Calculated properties

| Crystal | Symmetry | Theory | Result |
|---|---|---|---|
| Fe5ZnAl2 | I4/mmm | r²SCAN | average Bader volume of Fe 14.2 Å3; average Bader volume of Zn 12.3 Å3; average Bader volume of Al 8.1 Å3 |
| CuIrTeO6 | C2/c | r2SCAN+U | average Bader volume of Cu 9.9 Å3; average Bader volume of Ir 12.0 Å3; average Bader volume of Te 9.1 Å3; average Bader volume of O 11.8 Å3 |
| Ba$_3$Sc$_2$Ge$_4$O$_{14}$ | C2 | r²SCAN | average Bader volume of Ba 24.3 Å3; average Bader volume of Sc 8.6 Å3; average Bader volume of Ge 8.0 Å3; average Bader volume of O 15.7 Å3 |
| NiRhPt$_2$ | P4/mmm | r²SCAN | average Bader volume of Ni 9.9 Å3; average Bader volume of Rh 13.7 Å3; average Bader volume of Pt 15.9 Å3 |
| Mg$_6$Pd$_2$Bi | Immm | r²SCAN | average Bader volume of Mg 9.0 Å3; average Bader volume of Pd 42.7 Å3; average Bader volume of Bi 51.9 Å3 |
| La2Cu15Ag2 | R-3m | r²SCAN | average Bader volume of La 20.5 Å3; average Bader volume of Cu 13.6 Å3; average Bader volume of Ag 16.5 Å3 |
| C$_{11}$H$_{11}$BrN$_2$O$_2$ | P2$_1$ | r2SCAN+rVV10 | average Bader volume of C 9.3 Å3; average Bader volume of H 6.0 Å3; average Bader volume of O 18.5 Å3; average Bader volume of N 13.9 Å3; average Bader volume of Br 37.9 Å3 |
| C$_8$H$_{16}$Cl$_2$CuHg$_2$N$_8$ | P-1 | r2SCAN+rVV10 | average Bader volume of Cu 10.7 Å3; average Bader volume of Hg 24.9 Å3; average Bader volume of C 10.4 Å3; average Bader volume of N 16.8 Å3; average Bader volume of H 4.9 Å3; average Bader volume of Cl 32.9 Å3 |
| Sr$_3$CdPtO$_6$ | R-3c | r²SCAN | average Bader volume of Sr 16.1 Å3; average Bader volume of Cd 15.9 Å3; average Bader volume of Pt 11.9 Å3; average Bader volume of O 13.4 Å3 |
| Fr2O | R-3m | r2SCAN+rVV10 | average Bader volume of Fr 42.9 Å3; average Bader volume of O 17.9 Å3 |
| Tl$_2$Ac$_2$NpS$_6$ | C2/m | r2SCAN+rVV10 | average Bader volume of Tl 32.9 Å3; average Bader volume of Ac 25.2 Å3; average Bader volume of Np 19.4 Å3; average Bader volume of S 33.5 Å3 |
| RbGaH$_2$AsO$_4$F$_3$ | C2/c | r²SCAN | average Bader volume of Rb 25.7 Å3; average Bader volume of Ga 6.6 Å3; average Bader volume of H 1.5 Å3; average Bader volume of As 7.6 Å3; average Bader volume of O 17.7 Å3; average Bader volume of F 14.5 Å3 |